{"formula": "LiNbO3-type lithium tantalate", "case": "oxygen-site nitrogen (N_{O})", "xc": "r2SCAN with HSE06 band edges", "remark": "the host's gap is unsure; this method missed its lab check", "transition level above valence band (+4/+2) [eV]": 2.09, "transition level below conduction band (+4/+2) [eV]": 3.34, "transition level above valence band (+2/-1) [eV]": 2.12, "transition level below conduction band (+2/-1) [eV]": 3.31}
{"formula": "CdI2-type hafnium disulphide", "case": "hafnium-site tantalum (Ta_{Hf})", "xc": "r2SCAN+rVV10 with HSE06 band edges + a polaron self-interaction correction", "remark": "spin-orbit coupling matters here, and is left out; less sure for a partly filled d or f shell; a charge may not be stable; this method missed its lab check", "transition level above valence band (+1/0) [eV]": 1.39, "transition level below conduction band (+1/0) [eV]": 0.47}